r²SCAN+rVV10 run on P21/c HfO2(11-1) on C2/c BiO2(11-1) finished: work of interfacial separation = 0.986 J m-2, smallest cross-interface atomic separation = 2.09 Å, interface dipole = 0.703 eV
r²SCAN+rVV10 run on Fm-3m ScN(100) on I-42m Zr3GeO8(001) finished: work of interfacial separation = 1.54 J m-2, smallest cross-interface atomic separation = 2.04 Å, interface dipole = -1.63 eV
r²SCAN+rVV10 run on Fm-3m CaO(100) on Pna21 CdP2(100) finished: work of interfacial separation = 0.571 J m-2, smallest cross-interface atomic separation = 2.26 Å, interface dipole = -1.07 eV
r²SCAN+rVV10 run on P-6m2 ZrTe(11-20) on P21/c HfO2(10-1) (remark: this method failed a lab check: work of separation) finished: work of interfacial separation = 1.25 J m-2
r²SCAN+rVV10 run on Fm-3m TiN(100) on Fd-3m Ge(100) (remark: this method failed a lab check: work of separation) finished: work of interfacial separation = 1.15 J m-2
r²SCAN+rVV10 run on NaCl(100) grown on AgAlSe₂(101) finished: work of interfacial separation = 0.272 J m-2, smallest cross-interface atomic separation = 2.29 Å, interface dipole = -0.973 eV
r²SCAN+rVV10 run on LaBi(100) grown on CdBr₂(0001) [4H polytype] (remark: this method failed a lab check: work of separation) finished: work of interfacial separation = 0.256 J m-2
r²SCAN+rVV10 run on Fm-3m Ca(110) on Fm-3m Ir(110), fit 2 finished: work of interfacial separation = 3.67 J m-2, smallest cross-interface atomic separation = 2.88 Å, Φ(film) − Φ(substrate) = -2.14 eV
r²SCAN+rVV10 run on RuO₂(101) grown on CaAl₄O₇(100) (remark: this method failed a lab check: work of separation) finished: work of interfacial separation = 1.18 J m-2
r²SCAN+rVV10 run on CuGaSe₂(103) grown on Cu₂CdGeSe₄(103) finished: work of interfacial separation = 1.27 J m-2, smallest cross-interface atomic separation = 2.38 Å, interface dipole = 0.542 eV
r²SCAN+rVV10 run on Fm-3m Pd(110) on I4/mcm Co2B(101) finished: work of interfacial separation = 4.47 J m-2, smallest cross-interface atomic separation = 2.11 Å, Φ(film) − Φ(substrate) = 0.385 eV
r²SCAN+rVV10 run on IrO₂(110) grown on SnO₂(100) (remark: this method failed a lab check: work of separation) finished: work of interfacial separation = 0.897 J m-2
r²SCAN+rVV10 run on Pm-3n V3Sn(111) on P-3m1 CaO2H2(0001) (remark: this method failed a lab check: work of separation) finished: work of interfacial separation = 1.45 J m-2
r²SCAN+rVV10 run on YAg(111) grown on CoSi₂(111) finished: work of interfacial separation = 2.77 J m-2, smallest cross-interface atomic separation = 2.51 Å, Φ(film) − Φ(substrate) = -1.70 eV
r²SCAN+rVV10 run on Pm-3m KMgF3(100) on Fm-3m Ba2MgWO6(100) finished: work of interfacial separation = 2.00 J m-2, smallest cross-interface atomic separation = 1.94 Å, interface dipole = 1.08 eV
r²SCAN+rVV10 run on SnS₂(0001) grown on rhombohedral Al₂O₃(0001) finished: work of interfacial separation = 0.401 J m-2, smallest cross-interface atomic separation = 2.71 Å, interface dipole = -0.729 eV
r²SCAN+rVV10 run on GaAs(110) grown on SrTiO₃(110) finished: work of interfacial separation = 1.17 J m-2, smallest cross-interface atomic separation = 1.96 Å, interface dipole = 1.12 eV
r²SCAN+rVV10 run on B₆P(01-12) grown on B₆As(01-12) finished: work of interfacial separation = 5.35 J m-2, smallest cross-interface atomic separation = 1.76 Å, interface dipole = 0.101 eV
r²SCAN+rVV10 run on hexagonal MoS₂(0001) grown on LaCrO₃(110) finished: work of interfacial separation = 0.390 J m-2, smallest cross-interface atomic separation = 3.16 Å, interface dipole = 0.914 eV
r²SCAN+rVV10 run on Rb₂S(110) grown on SnTe(110) finished: work of interfacial separation = 0.474 J m-2, smallest cross-interface atomic separation = 2.51 Å, interface dipole = -1.81 eV
r²SCAN+rVV10 run on Fm-3m CaS(100) on P4/nmm Ba2OTe(001) finished: work of interfacial separation = 0.349 J m-2, smallest cross-interface atomic separation = 3.30 Å, interface dipole = 0.186 eV
r²SCAN+rVV10 run on ScVO₄(100) grown on TiO₂(110) (P4₂/mnm) finished: work of interfacial separation = 1.01 J m-2, smallest cross-interface atomic separation = 2.08 Å, interface dipole = -0.0193 eV
r²SCAN+rVV10 run on BaO(100) grown on CaTiO₃(010) finished: work of interfacial separation = 2.61 J m-2, smallest cross-interface atomic separation = 2.02 Å, interface dipole = -3.23 eV
r²SCAN+rVV10 run on ScSe(100) grown on hexagonal BN(0001) (remark: this method failed a lab check: work of separation) finished: work of interfacial separation = 0.338 J m-2